LAK on r2SCAN geometries gives Ge-substituted InAlP₂ (P-4m2, 6.25% of Al atoms replaced, dopant density 6.8×10²⁰ cm⁻³) (ordered alloy, periodic dopants in charge state q = 0, undoped lattice parameters from r2SCAN, w/o SOC) (remark: not checked against measurements; one dopant per cell can't show mixed charge states) a free carriers per dopant in the host bands of 0.00. HSE06-D3(BJ)//r2SCAN+rVV10 predicts that the reaction Si-H* + SiH(NMe2)3 → Si-SiH(NMe2)2* + HNMe2 (ligand exchange on a hydrogen-ended surface) on H-passivated Si(111) with a single H on every outermost Si atom (1.15 nm² supercell) (remark: its k-points omit Γ, so the gap may be too wide) has a calculated E_LUMO − E_HOMO of the thin slab before the step (surface states counted) of 1.85 eV, an E_HOMO − E_vac of the slab before the reaction step of -5.28 eV, a vacuum-referenced LUMO level of the slab prior to the reaction of -3.43 eV, a calculated thin-slab band gap including surface states after the reaction and removal of any gaseous product of 1.85 eV, an E_HOMO − E_vac of the slab after the reaction step with any gaseous product removed of -4.77 eV and an E_LUMO of the reacted slab vs. vacuum (any gas-phase product removed) of -2.92 eV. r2SCAN+rVV10 gives one Ne atom on free-standing monolayer 1H-MoS2 with a vacancy of one Mo and all its six S neighbours (in the physisorbed state) a calculated HOMO–LUMO gap at the Γ point in a periodic sheet of 74 atoms of 0.26 eV. ωB97M-V//ωB97X-D3(BJ) gives the reactant complex of the gas-phase ligand exchange TaCp(CO)4 + AlCl3 → TaCl(CO)4 + AlCpCl2 (spin singlet) (remark: not checked against measurements) an enthalpy relative to the separated reactants at 298 K of -79.6 kJ mol⁻¹. PBEsol on HSE06 geometries gives Y on Al's site next to a vacancy of Al in wurtzite AlN (space group P63mc) (charge -2, spin 1/2, about Cs symmetry, nucleus: N with 3 Al at 1.81 to 2.06 Å and 1 Y at 2.17 Å, 2.91 Å from the atom with the most spin) an a_iso(¹⁴N) of 5.64 MHz, a ¹⁴N dipolar HFCC A_dip (A∥ = A_iso + 2A_dip) of 3.47 MHz, a ¹⁴N nuclear quadrupole coupling constant of -1.11 MHz and a N↑ − N↓ in the atom's Voronoi cell of 0.073 electrons. optB88-vdW on rev-vdW-DF2 geometries gives an ordered monolayer of the phosphonic acid C8H19O3P (R-PO(OH)2 → RPO3* + H2, R = octyl) on pristine (111) facet of Ir (remark: this kind of calculation missed its lab check) a grafting density giving the lowest per-molecule energy (of 3.93, 4.49 and 5.24) of 4.49 molecules/nm². r2SCAN on HSE06 geometries gives a Mn-for-Ti substitution (MnTi) in anatase titania (space group I4₁/amd, tetragonal) (charge +1, spin 2, about Cs symmetry, nucleus: O with 3 Ti at 1.92 to 2.00 Å, 4.27 Å from the atom with the most spin, mean of 2 alike) (remark: a lower, rearranged state exists; a state with opposed spins is lower; the ground state is unsure) an eQV_zz/h at the ¹⁷O nucleus of -0.98 MHz and a N↑ − N↓ in the atom's Voronoi cell of 0.045 electrons. HSE06 on r2SCAN geometries gives an O atom (bonded to 1 In and 3 Zn; 3.08 Å from the defect) at an O vacancy with one H 2.5 Å away (charge -1; as H on metal; the missing O was bonded to 1 In and 3 Zn; the metals nearest to the vacant site are Zn at 1.5 Å, Zn at 1.7 Å, In at 2.1 Å, Zn at 2.1 Å and Zn at 3.1 Å) in amorphous In-Zn oxide (In:Zn = 1:3) (remark: such values missed their lab check; a learned potential made the glass; it may ionize in a larger cell; metals trap two of the electrons, and in HSE06 such forms are almost never as stable as charge +1) a ¹⁷O quadrupole coupling constant (C_Q) of -2.15 MHz. rev-vdW-DF2 gives the band of the symmetric Si-Cl stretch of Cl bonded to Si (the higher in wavenumber of 2 such; one mode per cell) at the reacting site after the step O-H* + Si2Cl6 → O-Si(SiCl3)Cl2* + HCl (SiCl3 = trichlorosilyl) on amorphous SiO₂ slab bearing 4.1 OH per square nanometer of surface (cell area 1.5 nm²) (remark: such values missed their lab check in r2SCAN+rVV10; one small patch, and a learned potential made the glass; the product may have lower forms; less sure, as it couples to atoms that were held) a band position (harmonic approximation) of 458 cm^-1. r2SCAN with a full core hole gives an O atom (neighbours Ga at 1.90 Å (which has 5 O), Ga at 2.04 Å (5 O), In at 2.12 Å (6 O), In at 2.30 Å (6 O)) in amorphous InGaZnO₄ generated with a cooling rate of 270 K/ps (undefected host, quenched structure no. 7, broadening width 1 eV, energies corrected to reproduce the experimental peak in ZnO) (remark: not checked against measurements; a learned potential made the glass) an oxygen K-edge photoabsorption cross section at peak 1 of 2 of 1.12 Mb and an absolute height of the 2nd of 2 peaks in the oxygen K-edge absorption spectrum of 0.79 Mb. r2SCAN-D4//ωB97X-D3(BJ) gives the pre-reactive complex of H with Sc(N(CH₃)₂)3 ahead of the gas-phase abstraction to Sc(CH₃NCH₂)(N(CH₃)₂)2 + H₂ (multiplicity = 2) (remark: not checked against measurements) an enthalpy relative to the separated reactants at 298 K of -115.1 kJ mol⁻¹. DD-PBE0 on HSE06 geometries gives Nb on Zr's site next to interstitial O in monoclinic ZrO2 (space group P21/c) (charge 0, spin 1/2, about C1 symmetry, nucleus: Zr with 7 O at 2.06 to 2.30 Å, 3.13 Å from the atom with the most spin) (remark: this charge is never the stable one; the isotropic part is numerically unsure by about 3 MHz; the isotropic part lacks core polarization) an a_iso(⁹¹Zr) of 5.98 MHz. binary-encounter-Bethe (BEB) theory on Hartree-Fock orbitals with an ωB97M-V threshold predicts that gaseous Nb(tBu)Cl4 (name: (tert-butyl)tetrachloroniobium) (remark: not checked against measurements) has a total ionization cross section at an incident electron energy of 70 eV of 25.8 Å², a total ionization cross section at an incident electron energy of 100 eV of 25.1 Å², a total ionization cross section at an incident electron energy of 200 eV of 19.8 Å², a total ionization cross section at an incident electron energy of 500 eV of 11.5 Å² and a total ionization cross section at an incident electron energy of 1000 eV of 6.98 Å². DD-r2SCAN gives a N–Ta defect pair (NO–TaHf) in monoclinic hafnium dioxide (space group P2₁/c, monoclinic) (oxygen site having 4 hafnium neighbours, mean distance 2.20 Å, excess of spin-up over spin-down worth 0 μB at charge 0 and 1 μB at charge -1) (remark: from an extrapolated curve; such barriers missed their lab check, and real ones can be far lower) a classical thermal barrier for electron capture from the 1D configuration-coordinate model, starting charge state 0 of 0.02 eV. HSE06 ΔSCF on r2SCAN geometries predicts that the nearest metal to an H on metal at an O vacancy holding one H (charge -1; with two electrons trapped on metals) in a-InZnO (In:Zn = 1:1) (remark: not checked against measurements; a learned potential made the glass; most sites may ionize in a larger cell; some sites aren't minima in HSE06; most sites are probably less stable than at charge +1) has an intersite spread in the chemical shift of the In 3d photoelectron binding energy (1σ, restricted to the 5 sites where that atom is In) of 0.32 eV and an intersite spread in the chemical shift of the Zn 2p photoelectron binding energy (1σ, restricted to the 12 sites where that atom is Zn) of 0.29 eV. r2SCAN+rVV10 predicts that paired Mg_Al and V_N at the 180° DW on (112̄0) in wz-AlN (armchair IDB, q = +2, defect sites (0.333, 0.667, 0) and (-0.333, 0.333, 0) in the nonpolar reference cell, 1 complex per 107 Å² of boundary, IDB constrained to migrate as a flat plane) (remark: not checked against measurements; uncorrected for its images' field, which can attract the wall) has an overall energy barrier for the domain wall to pass the defect, easier direction of 2.363 eV and a ΔE_barrier for the DW to pass the defect, overall, harder direction of 2.578 eV.